{"compound": "wurtzite ZnO", "space_group": "P63mc", "system": "Ag on Zn's site next to Na on Zn's site, charge -1, spin 1/2, about Cs symmetry, nucleus: O with 4 Zn at 1.96 to 1.98 Å, 4.9 Å from the atom with the most spin, mean of 2 alike", "method": "PBEsol on HSE06 geometries", "remark": "sensitive to the k-mesh", "isotropic hyperfine parameter a for ¹⁷O [MHz]": -1.13, "anisotropic part b of the ¹⁷O hyperfine interaction (A∥ = a_iso + 2b) [MHz]": -1.72, "¹⁷O quadrupole coupling constant [MHz]": 0.49, "spin density integrated over the atom's Voronoi cell [electrons]": 0.009}
{"compound": "RhSi (rhodium silicide)", "space_group": "Pnma, no. 62", "system": "C interstitial, other low-energy C position, 1 Si + 3 Rh coordination, distance to nearest ideal Si site 1.50 Å", "method": "r2SCAN+rVV10 on rescaled r2SCAN geometries", "remark": "not checked against measurements", "relative energy above the r2SCAN lowest-energy site, where C has 3 Si and 2 Rh nearest neighbors and host Si atoms are relaxed off their lattice sites, no ZPE [eV]": 0.13}
{"compound": "CuCl (bulk)", "space_group": "F-43m", "system": "etch reaction CuCl(s) + 2 N2H4(g) → CuCl(N2H4)2(g)", "method": "RPBE//r2SCAN+rVV10", "remark": "only r2SCAN+rVV10 has a lab check's verdict", "ΔE_overall per atom removed [eV]": -0.42}
{"compound": "rutile TiO₂ codoped with 1 Er_Ti and 1 Ta_Ti per 16 f.u.", "system": "lowest in energy of the arrangements tried, relaxed to σij = 0, Cm space group", "method": "r2SCAN+rVV10", "remark": "not checked against measurements; the rutile cell can't hold a distortion that may lower it; 4f levels left out", "proportion of the valence band edge derived from oxygen states": 0.97, "Ti weight at the conduction band minimum (CBM)": 0.88, "O weight at the conduction band minimum (CBM)": 0.06, "Ta weight at the conduction band minimum (CBM)": 0.06}
{"compound": "(CH3)3CNH2 adsorbed on Mo(110) precovered with 1.7 C6H6 per nm²", "system": "1.75 nm² cell", "method": "r2SCAN+rVV10//rev-vdW-DF2", "remark": "the same calculation in rev-vdW-DF2 missed its lab check on clean surfaces", "E_ads (negative if bound) [eV]": -1.22}
{"compound": "hydroxyl-terminated hexagonal La₂O₃(0001) with a surface OH density of 10.0 nm⁻²", "system": "O atom (in AlClHO; bonded to H and Al; accepting an H bond from O) of the adsorbed product of the step O-AlCl2* + H2O → O-AlCl(OH)* + HCl (earlier: AlCl3 monomer binds at O-H and loses Cl as HCl), θ = 0.83 nm⁻²", "method": "r2SCAN ΔSCF on r2SCAN+rVV10 geometries", "remark": "its lab check passed, but had no case like this; one of several forms of this termination; the surface is metastable, as it has a lower form; the product may have lower forms; a little less sure, as it converged slowly", "O 1s binding energy (referenced to the vacuum level of the adsorbate-free surface, calibrated to one measured line) [eV]": 535.63}
{"compound": "amorphous ternary oxide containing indium and zinc in a mole ratio of 2 to 1", "system": "H on metal at an O vacancy holding one H (charge +1)", "method": "DFT (r2SCAN)", "remark": "such values missed their lab check, which had only other elements; a learned potential made the glass; some sites aren't minima in HSE06; some sites include a lasting rearrangement of the glass", "mean magnitude of the nuclear quadrupole coupling constant C_Q of ²H over the 5 sites bonded to 1 In and 1 Zn [MHz]": 0.059}
{"compound": "adsorbed AlH₃(N(CH₃)₃) on RuAl(110) with Al/Ru termination", "method": "rev-vdW-DF2", "ΔE_ZPE upon adsorption [eV]": 0.02, "Bader charge on the adsorbate (net) [e]": 0.52, "ΔΦ upon adsorption (1 adsorbate per 1.01 nm²) [eV]": -1.29, "highest unscaled harmonic adsorbate frequency ω_max [cm-1]": 3045}
{"compound": "CH₃NC(CH₃)NCH₂ adsorbate on Ni₂Al₃(101̄1), Al-terminated", "method": "r2SCAN+rVV10//rev-vdW-DF2", "remark": "the same calculation in rev-vdW-DF2 missed its lab check", "E_ads (negative if bound) [eV]": -4.34, "formation energy w.r.t. CH₄(g) + NH₃(g) + H₂(g) [eV]": 2.57}
{"compound": "the reaction SiH3Cl* → SiH2Cl* + H* on Si-terminated C54-TiSi2(111) precovered with 3.7 N(CH3)2 per nm²", "system": "1.36 nm² cell", "method": "RPBE//rev-vdW-DF2", "remark": "any barrier to entering the layer is left out; no saddle, as the path falls straight to the products", "barrier along the proposed path, relative to the gas-phase reactant [eV]": 0.99}
{"compound": "aqueous cleavage of the In-N bond of InF₂(H₂O)-NHIn(OH)₂(H₂O) (a cluster model of InN) by H₂O₂ (keeping its O-O bond)", "system": "with 3 extra explicit water molecules and 1 M etchant, route where the new group first attaches to the metal", "method": "r2SCAN-D4/SMD//B3LYP-D4", "remark": "this method missed its lab check; includes the metal's uptake of water; the metal may hold too few waters; forms with a further bridge, which can be much lower, were left out", "Gibbs free energy of the reactant complex relative to the separated reactants at 25 °C [kJ/mol]": -67.3, "Gibbs free energy of the first transition state (In-O bond formation) relative to the separated reactants at 25 °C [kJ/mol]": -37.0, "relative Gibbs energy ΔG of the intermediate (bond uncleaved, incoming non-water group bound to the metal, 25 °C, separated reactants as zero) [kJ/mol]": -64.5, "ΔG(separated reactants → TS2) for In–N bond cleavage with 2 transfers of H at 25 °C [kJ/mol]": -3.3, "Gibbs free energy of the product complex relative to the separated reactants at 25 °C [kJ/mol]": -83.7}
{"compound": "Hf₀.₅Zr₀.₅O₂ (polar orthorhombic Pca2₁) doped with Ba on 3.12% of the cation sublattice and charge-balanced by vacancies on 1.56% of O sites", "system": "uniform switching through the tetragonal structure, (001) film, ε_biax = +2%, one quasirandom Zr₁₆Hf₁₅BaO₆₃ cell", "method": "DFT (LDA)", "remark": "not checked against measurements; the tetragonal structure is no minimum here, so the path may pass by others", "polarisation switching barrier [meV per formula unit]": 54.2, "ΔE(reversed − initial), same dopant site occupancy [meV per formula unit]": 38.6, "½ΔP on switching, c-axis component [μC cm⁻²]": 45.1}
{"compound": "gas-phase reaction Hf(MeCp)2(CH3)2 + Si(OH)(CH3)(OSiH3)2 → Hf(OSi(CH3)(OSiH3)2)(MeCp)(CH3)2 + MeCpH", "system": "second reactant: a molecular model of a silanol beside a methyl; surface modeled: a low-k organosilicate; MeCpH: 1-methylcyclopentadiene", "method": "PW6B95-D3(BJ)//ωB97X-D3(BJ)", "remark": "not checked against measurements", "reaction enthalpy ΔHr (298 K) [kJ/mol]": -14.3}
{"compound": "(0001) face of beta-Si₃N₄ bearing 6.0 NH₂ and 6.0 NH species per square nanometre", "system": "N atom (in a molecule with no bond to the surface; bonded to 2 C and W; one of 2 alike) of intact adsorbed W(NtBu)2(NMe2)2, θ = 0.67 nm⁻²", "method": "PBEsol ΔSCF on r2SCAN+rVV10 geometries", "remark": "its lab check passed, but had no case like this", "N 1s binding energy (referenced to the vacuum level of the adsorbate-free surface, calibrated to one measured line) [eV]": 402.73, "N 1s BE shift from the substrate signal [eV]": 2.18}
{"compound": "a free-standing (001) film of 6 cation layers cut from monoclinic (P21/c) ZrO2", "system": "2×1 cell, bare, doped with 1 Mg for Zr and 1 O vacancy per 54 Å² cell, dopants in the outermost cation layer", "method": "PBEsol on r2SCAN+rVV10 geometries", "remark": "not checked against measurements", "E_sol(Mg), rock-salt MgO consumed, monoclinic ZrO₂ released [eV per Mg]": 0.104, "vacuum-level offset of the doped film minus that of the undoped film (dopant-side face relative to the opposite face) [eV]": -0.53}
{"compound": "gas-phase ion-pair formation e⁻ + MnCp(CO)(NCMe) → MnCp(NCMe)⁻ + CO⁺ + e⁻", "system": "NCMe: acetonitrile", "method": "r2SCAN-D4//ωB97X-D3(BJ)", "remark": "not checked against measurements; a ground state's spin is unsure", "reaction threshold energy from thermochemistry at 0 K [eV]": 14.56}
{"compound": "the Zr adatom on Si-terminated C49 ZrSi2(130)", "system": "ideal cut, lowest-energy termination", "method": "PBEsol + transition-state theory with r2SCAN vibrations", "remark": "the same calculation in r2SCAN missed its lab check on pure metals' adatoms; its lowest form is Si vacancy plus Si adatom plus Zr adatom; a lower path may exist; may depend on the cell's size; uses lower magnetic states in which it wasn't relaxed; this ideal face wouldn't be stable in equilibrium", "log10 D_defect (cm²/s) at 300 °C, ∥ [001]": -9.6, "log10 of the surface mass-transport diffusivity δD (cm³/s) at 100 °C along [001], stoichiometric crystal": -46.1, "log10 of the surface mass-transport diffusivity δD (cm³/s) at 300 °C along [001], stoichiometric crystal": -33.3, "log10 of the surface mass-transport diffusivity δD (cm³/s) at 400 °C along [001], stoichiometric crystal": -29.8}
{"compound": "amorphous ternary oxide containing gallium and zinc in a mole ratio of 1 to 1", "system": "O atom (bonded to 1 Ga and 2 Zn; 3.16 Å from the defect) at an O vacancy holding one H (charge +1; as H on metal; the missing O was bonded to 1 Ga and 3 Zn; nearest metals Zn at 2.0 Å, Zn at 2.0 Å, Ga at 2.1 Å, Zn at 2.1 Å and Ga at 3.2 Å)", "method": "LAK on r2SCAN geometries", "remark": "such values missed their lab check; a learned potential made the glass; the sign means little, as η is near 1", "¹⁷O C_Q [MHz]": 4.29}
{"compound": "wurtzite aluminum nitride", "space_group": "P6₃mc, no. 186", "system": "Zn-vacancy pair (Zn_Al–Vac_Al), charge 0, spin 1, about Cs symmetry, nucleus: Al with 4 N at 1.85 to 1.90 Å, 4.66 Å from the atom with the most spin, mean of 2 alike", "method": "r2SCAN on HSE06 geometries", "remark": "the ground state is unsure; may be spin-contaminated; the isotropic part lacks core polarization", "isotropic component of the aluminum-27 hyperfine interaction [MHz]": 14.6, "axial part b of the aluminum-27 hyperfine interaction (A∥ = A_iso + 2b) [MHz]": -0.55}
{"compound": "monoclinic hafnium oxide", "space_group": "P2₁/c, no. 14", "system": "Y-Y pair (Y_Hf–Y_Hf), charge -1, spin 1/2, about C1 symmetry, nucleus: Y with 7 O at 2.17 to 2.31 Å, part of the defect, 2.26 Å from the atom with the most spin", "method": "r2SCAN on HSE06 geometries", "remark": "a lower, rearranged state exists; the isotropic part lacks core polarization", "⁸⁹Y isotropic hyperfine coupling constant [MHz]": 3.92, "A_dip(⁸⁹Y) (A∥ = A_iso + 2A_dip) [MHz]": -0.24}
{"compound": "AlCl₃ adsorbed on the CH₃-precovered Al-terminated Al₃Ti(110) surface (8.6 CH₃/nm²)", "system": "simulation cell of 1.4 nm² in the surface plane", "method": "rev-vdW-DF2", "remark": "the surface itself rearranges; the layer rearranges into a lower form than its reference; an adsorbed state may be short-lived; the layer has a lower arrangement that the search missed; the layer is metastable", "longest Al–Cl bond in the adsorbed species [Å]": 2.14}
{"compound": "aqueous oxidation of the Si-H bond of SiH-H on an edge of a ten-atom cage cut from silicon and capped with H, as on a (100) face (a cluster model of silicon) by H2O2 with F⁻", "system": "stepwise oxidation mechanism, with 3 additional explicit waters, etchant as a preformed complex at 1 M", "method": "r2SCAN-D4/SMD//B3LYP-D4", "remark": "this method missed its lab check; the change with temperature is unreliable", "log10(k_Eyring/s⁻¹) per bond at 80 °C with 1 mol/L pre-associated etchant": 0.0}
{"compound": "zincblende gallium arsenide", "space_group": "F4̄3m, no. 216", "system": "S-H pair (S_As–Hᵢ), charge +1, spin 1/2, about C3v symmetry, nucleus: S with 1 H at 1.60 Å and 3 Ga at 2.45 Å, part of the defect and with the most spin", "method": "DD-PBE0 on HSE06 geometries", "remark": "this charge is never the stable one; the isotropic part lacks core polarization", "isotropic ³³S hyperfine constant [MHz]": 72.5, "³³S axial hyperfine coupling constant b (where A∥ = a + 2b) [MHz]": 30.6}
{"compound": "NiCp(NO) adsorbed on Si-terminated NiSi2(111) precovered with 15.6 Si per nm²", "system": "simulation cell of 1.15 nm² in the surface plane", "method": "optB88-vdW//rev-vdW-DF2", "remark": "the same calculation in rev-vdW-DF2 missed its lab check on clean surfaces; the surface itself rearranges", "E_ads (negative if bound) [eV]": -1.77, "ΔE_ads relative to the clean surface (positive = weaker adsorption) [eV]": -0.06}